Task: estimate the HSE06 (relaxed in HSE06) result for the chlorine-on-oxygen substitutional defect in InGaZnO₄ (amorphous, low density, 5.53 g/cm³) (site mean) (remark: a learned potential made the glass; not checked against measurements; some of its traps are shallow in r2SCAN, and may ionise in a larger cell).
Answer: (-1/+1) thermodynamic transition level below the conduction band edge -0.32 eV